{"compound": "stannite Cu2CdSnTe4 (001) contacted by cubic NiAl (110)", "method": "r2SCAN+rVV10 with HSE06 band edges", "remark": "this method failed a lab check: a barrier's change between two metals on one substrate", "electron Schottky barrier [eV]": 0.35, "hole Schottky barrier [eV]": 0.16}
{"compound": "trigonal La2O2S (0001) contacted by tetragonal Ti5Si4 (100)", "method": "r2SCAN+rVV10 with HSE06 band edges", "remark": "this method failed a lab check: a barrier's change between two metals on one substrate", "electron Schottky barrier [eV]": 0.79, "hole Schottky barrier [eV]": 3.30}